First-principles data

## cubic Sr4P3 (No. 220)
r²SCAN+rVV10 results
ΔEf: -1.24 eV/atom